Simulation summary

ferroelectric lithium tantalate (R3c), vanadium atom occupying a tantalum lattice site by r2SCAN meta-GGA => nearest-neighbour V–O distance, charge state -1 1.77 Å, V off-site displacement, q = -1 0.06 Å, nearest-neighbour V–O distance, charge state -2 1.94 Å, V off-site displacement, q = -2 0.04 Å, nearest-neighbour V–O distance, charge state -3 2.03 Å, V off-site displacement, q = -3 0.09 Å